First-principles data

With HSE, we obtain for V_O–2H complex near the interface of a-HfO2 on a-InGa3Zn2O8 (at a depth of 2.5 Å in amorphous InGa3Zn2O8 from interface 1) (remark: one site in one model; includes a wider rearrangement of the stack; a lower structure may be missing; the passivant doesn't stay bonded at the defect; not checked against measurements) an E_bind (>0 if bound) with respect to 2 separate H_i at 4.9 Å inside a-InGa3Zn2O8, EF at the a-InGa3Zn2O8 valence-band maximum of -0.17 eV and an energy gained by binding 2 separate interstitial H atoms from 4.9 Å into a-InGa3Zn2O8 (positive if bound), EF at the middle of the a-InGa3Zn2O8 band gap of -0.17 eV.